First-principles data

Compound & Symmetry & Method & Result \\
\hline
C₇H₇IN₂O₃ & P1̄, no. 2 & r2SCAN+rVV10 & nearest neighbours (C–I) 2.10 Å \\
RbSc(CO₃)₂ & C2/c, no. 15 & r2SCAN meta-GGA & nearest neighbours (C–O) 1.28 Å; nearest neighbours (Sc–O) 2.06 Å; nearest neighbours (Rb–O) 2.81 Å \\
MgNiSb & Pnma & r2SCAN meta-GGA & nearest neighbours (Ni–Sb) 2.55 Å; nearest neighbours (Mg–Ni) 2.63 Å \\
Y₂TaNi₉ & P4/mmm, no. 123 & r2SCAN meta-GGA & nearest neighbours (Ni–Ni) 2.53 Å; nearest neighbours (Ta–Ni) 2.53 Å; nearest neighbours (Y–Ni) 2.65 Å \\
MoSe4At & P-1 & r2SCAN+rVV10 & nearest neighbours (Se–Se) 2.34 Å; nearest neighbours (Mo–Se) 2.54 Å; nearest neighbours (Se–At) 2.98 Å \\
V₆RuRh₅ & P2/m, no. 10 & r2SCAN meta-GGA & nearest neighbours (V–V) 2.50 Å; nearest neighbours (V–Ru) 2.55 Å; nearest neighbours (V–Rh) 2.56 Å \\
NiCu₂Au₈ & C2/m, no. 12 & r2SCAN meta-GGA & nearest neighbours (Cu–Au) 2.69 Å; nearest neighbours (Ni–Au) 2.72 Å \\
Pd₃PtAu₂ & Cmmm, no. 65 & r2SCAN meta-GGA & nearest neighbours (Pd–Pt) 2.76 Å; nearest neighbours (Pd–Au) 2.79 Å \\
LiAuSb & F-43m & r2SCAN meta-GGA & nearest neighbours (Au–Sb) 2.76 Å; nearest neighbours (Li–Sb) 2.76 Å \\
FeRhS₄ & P2₁/c, no. 14 & r2SCAN meta-GGA & nearest neighbours (S–S) 2.20 Å; nearest neighbours (Fe–S) 2.25 Å; nearest neighbours (Rh–S) 2.37 Å \\
TiTa₂S₄ & C2/m, no. 12 & r2SCAN meta-GGA & nearest neighbours (Ta–S) 2.45 Å; nearest neighbours (Ti–S) 2.46 Å \\
ScGaSi & Cmcm & r2SCAN meta-GGA & nearest neighbours (Si–Si) 2.47 Å; nearest neighbours (Ga–Ga) 2.73 Å; nearest neighbours (Sc–Si) 2.75 Å \\